Within r²SCAN, C at a vacancy trap on the Ni sublattice of orthorhombic nickel monosilicide (NiSi) [Pnma, orthorhombic] (C coordinated by 4 Si and 1 Ni) is found to have a net Bader charge of carbon of -2.54 e and a QTAIM atomic basin volume of C of 13.9 Å³.
A B–Cu defect pair (B_Ga–Cu_Ga) in gallium monoarsenide (GaAs) (charge -2, Cs symmetry, local vibrational mode: the highest of 3) was studied in r²SCAN, where its fractional contribution of the defect's boron atom to the kinetic energy of the mode equals 0.94, its normalized kinetic energy distribution (KED) weight in the mode for a neighboring As atom 2.15 Å away from the defect's B equals 0.04 and its angular deviation from ⟨110⟩ of the motion of the boron atom in the defect equals 15 degrees.
Within HSE06//r2SCAN+rVV10, the reaction HF(g) → HF(surface, split or whole) on rearranged form of fluorinated α-Al2O3(1-102), with terminal F and bridging F, after adsorbing 6.6 HF per nm² (cell area 1.22 nm²) (remark: not checked against measurements; a rebuilt layer, which a real surface needn't reach) is found to have an average reaction energy from zero to this coverage of -1.05 eV and a mean reaction energy between 4.9 nm⁻² and this coverage of -0.68 eV.
Within RPBE on r2SCAN geometries, Si on Al's site in IrAl [Pm-3m] (remark: not checked against measurements) is found to have a solution energy of Si relative to bulk Si and bulk Al of 1.41 eV.
Within RPBE ΔSCF on r2SCAN+rVV10 geometries, a C atom (in a molecule with no bond to the surface; bonded to H, 2 C and Pt; one of 4 alike) of intact adsorbed Pt(MeCp)Me3 on bare NiAl(110) surface (at a coverage of 1.08/nm²) (remark: not checked against measurements) is found to have a core-level C 1s binding-energy shift (relative to C bonded to H, 2 C and Pt in gaseous Pt(MeCp)Me3, a mean over 4 such atoms, after adding the adsorbate-free surface's work function) of -0.84 eV.
Within HSE, Nb on Hf's site next to a vacancy of O in monoclinic HfO2 [P21/c] (charge -1, spin 1, on the O site with 4 Hf at a mean 2.20 Å, about C1 symmetry, nucleus: Hf with 7 O at 2.04 to 2.26 Å, 3.41 Å from the atom with the most spin) is found to have a Voronoi atomic spin population ρ of 0.007 electrons, a N_s↑ − N_s↓ in the atom's PAW sphere of 0.001 electrons and an atomic d spin population ρ_d (PAW sphere) of 0.006 electrons.
Within HSE06 (partly with r2SCAN force constants) + T-matrix and Boltzmann transport, O-site P (P_O) in α-gallium sesquioxide (q = +5, P relaxed off-site to a vacancy–interstitial-like geometry, no electron–phonon scattering, isotropic average) (remark: the same calculation in r2SCAN missed its lab check on dopants that give free carriers; the defect's scattering is probably a little low) is found to have a concentration of defects at which the phonon thermal conductivity at 300 K falls by 10% of 1.3e+19 cm⁻³ and a concentration of defects at which the phonon thermal conductivity at 300 K falls by 50% of 2.1e+20 cm⁻³.
Within optB88-vdW on rev-vdW-DF2 geometries, an ordered monolayer of the phosphonic acid C10H6F17O3P (R-PO(OH)2 → RPO3H* + H*, R = 1H,1H,2H,2H-perfluorodecyl, H* on a surface anion) on bare hexagonal La2O3(0001) (grafting density 3.74 molecules/nm², 2 per simulation cell) (remark: not checked against measurements; protons moved, so the layer isn't quite the equation's product; includes a rearrangement of the surface) is found to have an average reaction energy per adsorbate (uncoated surface and gas as reference, negative = favourable) of -4.67 eV.
Within HISS + one-dimensional multiphonon theory with HSE06 coupling, Zn-site Au (Au_Zn) in sphalerite (zinc monosulfide) (net spin moment: 2 μB for charge +1, 1 μB for charge 0) (remark: from an extrapolated curve; such values missed their lab check badly, and real capture can be far faster) is found to have a direct non-radiative multiphonon capture cross-section for holes at 300 K, defect initially in charge state 0 of 2.6e-14 cm².
Within r²SCAN, Au on Nb's site in ferroelectric LiNbO3 [R3c] is found to have a nearest-neighbour distance d_NN of Au (neighbour: O), charge -2 of 1.99 angstrom, an off-center distance of the Au dopant, charge state -2 of 0.13 angstrom, a nearest-neighbour distance d_NN of Au (neighbour: O), charge -3 of 2.10 angstrom, an off-center distance of the Au dopant, charge state -3 of 0.06 angstrom, a nearest-neighbour distance d_NN of Au (neighbour: O), charge -4 of 2.01 angstrom and an off-center distance of the Au dopant, charge state -4 of 0.89 angstrom.
Within r2SCAN+rVV10, polar orthorhombic (space group No. 29) Hf0.5Zr0.5O2 co-substituted with Gd (12.5% of cation sites) and Si (6.25% of cation sites) plus compensating O-site vacancies (3.12% of O sites) (no applied stress, random alloy modelled by one Hf13Zr13Gd4Si2O62 SQS, single-domain, axis convention: 1 the longest axis, 3 parallel to P on the fluorite-referenced branch) (remark: not checked against measurements; a more distorted form of the stress-free polar phase is lower) is found to have a piezoelectric coefficient e33 of -1.10 C/m2, a piezoelectric coefficient e31 of -0.91 C/m2, a piezoelectric coefficient e32 of -1.00 C/m2, a piezoelectric coefficient e15 of 0.01 C/m2 and a piezoelectric coefficient e24 of 0.60 C/m2.
a shorted capacitor of wurtzite ZnO (0001) between W-ended WN(0001) electrodes (8 cation planes thick, NiAs-type WN strained to fit the film, single domain) was studied in PBEsol on r2SCAN+rVV10 geometries (remark: not checked against measurements; an interface reacted; carriers spilled into the film in r2SCAN+rVV10, so barriers and fields reflect a pinned band edge, not the interface), where its E_z in the film (+z along the out-of-plane polarization) equals -7.0 MV/cm.
The reaction Si-CH3 + CH3OH → Si-OCH3 + CH4 of one molecule with one Si-CH3 bond in porous low-k organosilicate glass (SiCOH) with two methyl groups per three Si atoms (simulated as Si27C18O45H54) (before the molecule arrives at one representative 1.83 Å Si–C bond, attacked Si coordinated by 3 O and 1 C, leaving C by 3 H and 1 Si at 110°, 110° and 112° to that bond) was studied in r2SCAN+rVV10 (remark: the glass is a bond-switching model), where its partial charge of the attacked silicon from Bader analysis equals 3.16 e and its QTAIM charge of the leaving C atom equals -0.74 e.
Within HSE06 on r2SCAN+rVV10 geometries, wurtzite GaN with Mg on 12.5% of the cation sites and Mo on 4.17% of the cation sites (stress-free, one quasi-random Ga40Mg6Mo2N48 cell, lowest unconstrained path found for polarization reversal in 48 formula units) is found to have a calculated E_g (at the transition state) of 1.8 eV.
Within r2SCAN-D4/SMD//B3LYP-D4, Al–N bond cleavage in AlF2(H2O)-NHAl(OH)2(H2O) (a cluster model of AlN) by HF together with H3O⁺ in aqueous solution (3 extra explicit H2O, [preassociated etchant] = 1 M, via initial coordination of the entering group to the metal) (remark: this method missed its lab check; includes the metal's uptake of water; the metal may hold too few waters; forms with a further bridge, which can be much lower, were left out) is found to have a ΔG(separated reactants → reactant complex) at 25 °C of -57.0 kJ/mol, a ΔG at 25 °C from the separated reactants to the first transition state (Al–F bond formation with hydrogen transfer) of -50.1 kJ/mol, a ΔG of the intermediate vs. separated reactants (bond intact, new ligand other than H2O on the metal, 25 °C) of -78.9 kJ/mol, a Gibbs energy of the Al–N cleavage transition state (TS2) at 25 °C measured from the reactants at infinite separation of -24.4 kJ/mol and a Gibbs free energy of the product complex relative to the separated reactants at 25 °C of -140.1 kJ/mol.
An O atom (bonded to 1 In, 1 Ga and 1 Zn; 3.37 Å from the defect) at an O vacancy holding one H (charge -1; as H on metal; the missing O was bonded to 1 In and 2 Zn; nearest metals Zn at 1.7 Å, Zn at 1.9 Å, In at 2.3 Å, Ga at 3.3 Å and Ga at 3.7 Å) in a-In–Ga–Zn–O with cation ratio In:Ga:Zn = 1:2:1 was studied in r²SCAN (remark: not checked against measurements; a learned potential made the glass; metals trap two of the electrons, and in HSE06 such forms are almost never as stable as charge +1; without the cell's charged background, about 0.2 eV higher per unit of positive charge; with the core hole its sign may differ), where its initial-state ΔBE(O 1s) vs. the O mean in the defect-free film equals -0.58 eV and its defect-induced initial-state shift in the O 1s binding energy of the same atom equals 0.09 eV.